According to VASP (PBEsol), GaAs (dopant: Be, doping density: 10^18.1/cm³, growth: 900 °C at anion share 0.5) (remark: in holes, at the solubility limit) has a log₁₀ of the upper limit on doping in cm⁻³ of 20.77.